Computed values

At the ωB97M-V//ωB97X-D3(BJ) level, the gas-phase ion-pair formation e⁻ + GeMe3(NH2) → GeMe2(NH2)⁺ + CH3⁻ + e⁻ (remark: not checked against measurements) shows a thermochemical threshold energy at 0 K of 9.19 eV.

At the ωB97M-V//ωB97X-D3(BJ) level, the gas-phase dissociative electron attachment e⁻ + Zr(MeCp)2Me → Zr(MeCp)Me⁻ + MeCp (remark: not checked against measurements; a ground state's spin is unsure) shows a thermochemical threshold energy at 0 K of 4.42 eV.

According to r2SCAN-D4//ωB97X-D3(BJ), the gas-phase dissociative electron attachment e⁻ + BH2(OMe) → BH(OMe)⁻ + H (remark: not checked against measurements) has a thermochemical threshold energy at 0 K of 4.27 eV.

At the B2GP-PLYP-D3(BJ)//ωB97X-D3(BJ) level, the gas-phase dissociative ionization e⁻ + ZrCp(NMe2)2 → ZrCp(NMe2)⁺ (rearranged) + NMe2 + 2 e⁻ (remark: not checked against measurements) shows a thermochemical threshold energy at 0 K of 9.11 eV.